{"compound": "C14 Laves phase NbFe2", "method": "r2SCAN0", "magnetization M [μ_B/atom]": 1.7}
{"compound": "A15 Ti3Ir", "space_group": "Pm-3n", "method": "rev-vdW-DF2", "magnetization M [μ_B/atom]": 0.0}
{"compound": "La4Ni3O10", "space_group": "Cmce", "method": "PBE+D3", "remark": "in its own antiferromagnetic order", "magnetization M [μ_B/atom]": 0.0}
{"compound": "Heusler Co2MnSn", "measured": "saturation moment per atom = 1.27 μB", "method": "r2SCAN+D4", "magnetization M [μ_B/atom]": 1.3}
{"compound": "Y2C electride", "space_group": "R-3m", "method": "RPBE", "magnetization M [μ_B/atom]": 0.1}
{"compound": "MnGa4", "space_group": "Im-3m", "method": "optB86b-vdW", "remark": "in its own antiferromagnetic order", "magnetization M [μ_B/atom]": 0.0}
{"compound": "C15 TaCo2", "method": "DFT (LDA)", "magnetization M [μ_B/atom]": 0.0}
{"compound": "CeOs4P12", "space_group": "Im-3", "method": "PBE+D3", "magnetization M [μ_B/atom]": 0.0}
{"compound": "BaMnF4", "space_group": "Cmc21", "method": "DFT-PBEsol", "remark": "in its own antiferromagnetic order", "magnetization M [μ_B/atom]": 0.0}
{"compound": "BiCu3O2(SeO3)2Cl", "space_group": "Pmmn", "method": "r2SCAN0", "magnetization M [μ_B/atom]": 0.2}
{"compound": "covellite CuS", "method": "optB88-vdW", "magnetization M [μ_B/atom]": 0.0}
{"compound": "A15 Cr3Si", "method": "LAK", "remark": "in its own antiferromagnetic order", "magnetization M [μ_B/atom]": 0.0}
{"compound": "inverse spinel NiFe2O4", "space_group": "Imma", "measured": "NiFe2O4 (inverse spinel, Fd-3m): saturation moment per atom = 0.329 μB (0 K)", "method": "optB88-vdW", "magnetization M [μ_B/atom]": 0.3}
{"compound": "TiMn2 Laves phase", "method": "HSE06+D3", "remark": "in its own antiferromagnetic order", "magnetization M [μ_B/atom]": 0.0}
{"compound": "CuF", "space_group": "F-43m", "method": "DFT-PBE", "magnetization M [μ_B/atom]": 0.0}
{"compound": "CrAs", "space_group": "Pnma", "measured": "CrAs (zincblende, F-43m): saturation moment per atom = 1.5 μB (film, 300 K, epitaxial on GaAs(001), field in plane, SQUID magnetometry)", "method": "PBE0", "remark": "in its own antiferromagnetic order", "magnetization M [μ_B/atom]": 0.0}